| compound | symmetry | system | method | remark | result |
|---|---|---|---|---|---|
| trigonal CdIr2Sn2 intermetallic | P-3m1 | under biaxial strain of +3% in the (0001) plane, other dimensions fixed | OFR2 | - | density of electronic states g(E) within roughly 0.2 eV on either side of the Fermi level 0.498 states/eV per atom; E_strained − E_unstrained 29.69 meV/atom; mean biaxial stress (tension positive) 7.837 GPa |
| dhcp palladium | - | uniaxially strained by +0.8% along [11-20] | LDA | - | density of electronic states g(E) within roughly 0.2 eV on either side of the Fermi level 2.217 states/eV per atom; average band velocity magnitude at EF 2.332 10⁵ m/s |
| tetragonal strontium niobium oxide Sr2NbO4 | I4/mmm | - | r2SCAN+D3(BJ) | - | density of electronic states g(E) within roughly 0.2 eV on either side of the Fermi level 0.411 states/eV per atom |
| rhombohedral Nb4Cr intermetallic | R-3m | - | GGA-PBEsol | - | density of electronic states g(E) within roughly 0.2 eV on either side of the Fermi level 1.164 states/eV per atom; G_VRH 26.32 GPa; E_VRH 75.52 GPa; single-crystal elastic constant C11 226.7 GPa; single-crystal elastic constant C12 179.1 GPa; single-crystal elastic constant C13 179.2 GPa |
| tetragonal calcium copper arsenide CaCu2As2 | I4/mmm | - | HSE | - | density of electronic states g(E) within roughly 0.2 eV on either side of the Fermi level 0.247 states/eV per atom |
| orthorhombic iron nickel silicide FeNiSi8 | Cmmm | - | LDA | - | density of electronic states g(E) within roughly 0.2 eV on either side of the Fermi level 0.216 states/eV per atom |
| orthorhombic molybdenum (Mo) | Fddd | - | PBEsol+SOC | - | density of electronic states g(E) within roughly 0.2 eV on either side of the Fermi level 0.759 states/eV per atom; average band velocity magnitude at EF 4.903 10⁵ m/s |
| hexagonal calcium gold arsenide CaAuAs | P-6m2 | +4.5% strain along the [1-100] axis, no transverse cell relaxation | r²SCAN | - | density of electronic states g(E) within roughly 0.2 eV on either side of the Fermi level 0.207 states/eV per atom; average band velocity magnitude at EF 3.906 10⁵ m/s; E_strained − E_unstrained 18.58 meV/atom; σ_uniaxial (tensile > 0) 5.489 GPa |
| orthorhombic chromium monoboride (CrB) | Cmcm | - | SCAN | - | density of electronic states g(E) within roughly 0.2 eV on either side of the Fermi level 0.595 states/eV per atom; average band velocity magnitude at EF 3.637 10⁵ m/s |
| monoclinic V4Ni intermetallic | C2/m | biaxially strained by +1.5% in the (001) plane | r²SCAN | - | density of electronic states g(E) within roughly 0.2 eV on either side of the Fermi level 0.988 states/eV per atom; E_strained − E_unstrained 4.881 meV/atom; mean biaxial stress (tension positive) 4.445 GPa |
| cubic calcium tungsten fluoride CaWF6 | Fm-3m | - | GGA-PBEsol | doubtful: the average over energy may be far from the value at the Fermi level itself, and can even change the other way | density of electronic states g(E) within roughly 0.2 eV on either side of the Fermi level 1.808 states/eV per atom |
| TaB2 | R-3m | - | r2SCAN-L | - | density of electronic states g(E) within roughly 0.2 eV on either side of the Fermi level 0.387 states/eV per atom; average band velocity magnitude at EF 5.881 10⁵ m/s |